{"formula": "O vacancy near the amorphous-Al2O3/bixbyite-In2O3(001) interface", "case": "within a-Al2O3, 4.1 Å beyond interface 2, first shell of 3 Al", "xc": "HSE06", "remark": "one site in one model; shallow levels aren't counted; a nearby site is lower; a lower state of another sort isn't counted; a lower structure may be missing", "most stable charge state from the valence-band maximum to the conduction-band minimum of bixbyite In2O3 [e]": 2}